{"formula": "LaTaO₄ (lanthanum tantalate)", "sg": "Cmc2₁", "case": "substitutional Te on the Ta site, 1 of 4 replaced", "xc": "HSE06 hybrid DFT", "remark": "doubtful: two programs disagree under PBEsol", "substitution energy [eV]": 8.45}
{"formula": "hexagonal tungsten disilicide", "sg": "P6₂22", "case": "substitutional Co on the Si site, 1 of 18 replaced", "xc": "DFT-LDA", "remark": "doubtful: it includes the strain energy of another functional's geometry", "substitution energy [eV]": 0.12}
{"formula": "CsB₂TaO₆", "sg": "Pmn2₁", "case": "substitutional S on the O site (site 1 of 4), 1 of 24 replaced", "xc": "optB88-vdW", "remark": "doubtful: it includes the strain energy of another functional's geometry", "substitution energy [eV]": 3.65}
{"formula": "tungsten rhenium selenide (W₃ReSe₈)", "sg": "Imm2", "case": "substitutional S on the Se site (site 4 of 4), 1 of 16 replaced", "xc": "r2SCAN meta-GGA", "remark": "doubtful: it includes the strain energy of another functional's geometry", "substitution energy [eV]": -0.56}